DFT results

Boltzmann transport at a constant relaxation time (r²SCAN's bands fitted to HSE06's, with spin-orbit coupling) predicts that BaCu₂O₂ [I4₁/amd, #141] (temperature: 300, bands: hse06, doping: 20) has a Seebeck coefficient with 10²⁰ electrons per cm³ at 300 K from the bands alone of -60 μV/K, a conductivity mass with 10²⁰ electrons per cm³ at 300 K of 0.42 mₑ, a complexity factor with 10²⁰ electrons per cm³ at 300 K of 1.1, a peak power factor with electrons at 300 K for 10 fs of 2.9 μW/(cm K²), a peak power factor with electrons at 300 K for 10 fs along the best axis of 3.7 μW/(cm K²) and a ratio of the best axis's peak power factor with electrons at 300 K to the worst axis's at that doping of 2.7. HSEsol gives In4GeSe8 [R3m] a net magnetic moment of 0.0 μB per atom.